Simulation summary

Task: estimate the transition-state theory on r2SCAN+rVV10 (no better than guessing on published processes) result for the initial uptake of tetrakis(dimethylamido)hafnium after the inhibitor acetylacetone (enol) (100 Pa; a full layer wherever it stays) on bare W(110) versus β-Si3N4(0001) with 6.0 OH and 6.0 NH per nm² (p_precursor = 10 Pa) (remark: this method missed its lab check on sticking probabilities; first steps on ideal surfaces, not a film's selectivity; the slab has a lower form; this approach missed its lab check on selectivity; uptake on W(110) may be too high).
Answer: log10 of the uptake rate on W(110) over that on hydroxylated Si3N4 (150 °C) -21.4, log10 of the uptake rate on W(110) over that on hydroxylated Si3N4 (250 °C) -19.3 and log10 of the uptake rate on W(110) over that on hydroxylated Si3N4 (350 °C) -17.8